First-principles data

CuHf6N4 [R-3m] by r²SCAN → K_0 209 GPa